- cubic diamond (carbon), B–vacancy pair (B(C)–V(C)), net spin moment: 0 μB for charge +1, 1 μB for charge 0: HSE (remark: such values missed their lab check) relaxation energy (charge +1, from the geometry of charge 0) 0.11 eV, Huang Rhys factor (charge +1, from the geometry of charge 0) 1.3, effective phonon energy (charge +1, along the +1/0 configuration coordinate) 87 meV, relaxation energy (charge 0, from the geometry of charge +1) 0.11 eV, Huang Rhys factor (charge 0, from the geometry of charge +1) 1.3, effective phonon energy (charge 0, along the +1/0 configuration coordinate) 87 meV
- wurtzite AlN (P63mc), Si on Al's site next to a vacancy of Al, net spin 2 μB at charge 0 and 1 μB at charge -1: DD-r2SCAN (remark: such values missed their lab check) relaxation energy (charge 0, from the geometry of charge -1) 0.79 eV, Huang Rhys factor (charge 0, from the geometry of charge -1) 12, effective phonon energy (charge 0, along the 0/-1 configuration coordinate) 58 meV, relaxation energy (charge -1, from the geometry of charge 0) 0.84 eV, Huang Rhys factor (charge -1, from the geometry of charge 0) 12, effective phonon energy (charge -1, along the 0/-1 configuration coordinate) 62 meV
- corundum (alumina), Ta interstitial defect (Ta(i)), net spin moment: 1 μB for charge +2, 2 μB for charge +1: DD-r2SCAN (remark: one charge is never the lowest (negative U); such values missed their lab check) relaxation energy (charge +2, from the geometry of charge +1) 1.15 eV, Huang Rhys factor (charge +2, from the geometry of charge +1) 17, effective phonon energy (charge +2, along the +2/+1 configuration coordinate) 55 meV, relaxation energy (charge +1, from the geometry of charge +2) 1.17 eV, Huang Rhys factor (charge +1, from the geometry of charge +2) 17, effective phonon energy (charge +1, along the +2/+1 configuration coordinate) 57 meV
- 4H-silicon carbide (P6_3mc), defect pair of a B dopant on a C site and a Mg dopant on a Si site (B(C)–Mg(Si)), kk configuration on the C and Si sublattices, M = 0 μ_B (q = -1) and 1 μ_B (q = -2), metastable structure at q = -1: r²SCAN (remark: such values missed their lab check) relaxation energy (charge -1, from the geometry of charge -2) 0.34 eV, Huang Rhys factor (charge -1, from the geometry of charge -2) 4.8, effective phonon energy (charge -1, along the -1/-2 configuration coordinate) 61 meV, relaxation energy (charge -2, from the geometry of charge -1) 0.38 eV, Huang Rhys factor (charge -2, from the geometry of charge -1) 5.1, effective phonon energy (charge -2, along the -1/-2 configuration coordinate) 67 meV